Hf3GeO8 (No. 47); AM05; calculated band gap: 1.60 eV
Ba3BeN2O (No. 123); PBE0+SOC; calculated band gap: 2.08 eV
zinc-blende ZnS; DFT (r2SCAN); calculated band gap: 2.72 eV [experiment: band gap 3.66 eV (β)]
NaCdIrH6 (No. 216), at a pressure of 5 GPa; hybrid DFT (HSE06); calculated band gap: 4.49 eV
YZrIr2Al (No. 119); mBEEF; calculated band gap: 0.00 eV
In2AlP2As (P3m1), -4.5% biaxial strain in the (0001) plane; LDA (VWN); calculated band gap: 0.72 eV
MgCd4Te5 (R3m), +2.25% uniaxial strain along [1-100], other dimensions held; HSEsol+SOC; calculated band gap: 1.21 eV
PbGe8Si3 (No. 156), sheared by +0.75% between the [1-100] and [11-20] axes; vdW-DF; calculated band gap: 0.00 eV
SrCdSn (No. 186); hybrid DFT (HSE06); calculated band gap: 0.00 eV
InSn3C3N (No. 6); hybrid DFT (HSE06); calculated band gap: 1.36 eV
CaY2GeO6 (No. 148); r²SCAN+rVV10; calculated band gap: 5.05 eV
ordered Ge0.25Si0.75 (No. 115), at a pressure of 1.5 GPa; HSE03; calculated band gap: 0.76 eV
CrB-type ScSi (No. 63), ε_[010] = -3%, uniaxial; TPSS; calculated band gap: 0.00 eV [experiment: unstrained ScSi (Cmcm): band gap 0 eV (metallic, no gap)]
TlGaAl3As5 (No. 44); B1WC; calculated band gap: 1.29 eV
Mg2Cd4TeSSe4 (C2/m), -1.5% biaxial strain in the (001) plane; LC-ωPBE (remark: doubtful); calculated band gap: 4.76 eV
Cu2HgSiSTe2Se (No. 8); HISS; calculated band gap: 1.34 eV
Cu2ZnGa2Se5 (No. 8); hybrid DFT (HSE06); calculated band gap: 1.03 eV
Cd5HgZn2Se8 (No. 156); AM05; calculated band gap: 0.21 eV
In3Al2As5 (R3m); DFT (LDA); calculated band gap: 0.16 eV
ordered Si0.5Sn0.5 (No. 166); HISS; calculated band gap: 0.00 eV
GaAlB2P4 (No. 38); hybrid DFT (HSE06); calculated band gap: 1.42 eV
KLuSe2 (No. 164), (10-10) biaxial strain, ε = -1%; RS-DDH; calculated band gap: 3.27 eV
FeN (No. 139); HSE03; calculated band gap: 0.00 eV
CaAl2C2 (No. 164), at a pressure of 4 GPa; optPBE-vdW; calculated band gap: 0.90 eV
HgZn4Se2Te3 (R3m); RS-DDH+SOC; calculated band gap: 0.73 eV
ordered Mg0.5Hg0.5Se (No. 115); TM; calculated band gap: 0.86 eV
zircon-type ZrSiO4; r²SCAN-L; calculated band gap: 4.78 eV [experiment: band gap 6.5 eV (body-centred tetragonal, approximate experimental value)]
wurtzite AlAs (No. 186), ε_[0001] = +2.4%, uniaxial; DFT (LDA); calculated band gap: 1.43 eV [experiment: unstrained AlAs (zincblende, F-43m): band gap 2.15 eV (298 K)]
AgZnGaSe3 (No. 8); optB86b-vdW (remark: doubtful: the gap is so narrow that the bands may be crossed or inverted); calculated band gap: 0.04 eV
CaGe3S4 (No. 6); DFT (LDA); calculated band gap: 0.43 eV
Sn3Ge4C (No. 156), at a pressure of 6 GPa; r²SCAN+D3(BJ); calculated band gap: 0.00 eV
ordered Sn0.25Si0.25Ge0.5 (No. 25), at a pressure of 1.5 GPa; DFT (PBEsol); calculated band gap: 0.00 eV